Formula & Symmetry & Method & Modulus of rigidity [GPa] & Young's modulus [GPa] \\
\hline
YMnNi2As2 & P-3m1 & r2SCAN & 50 & 131 \\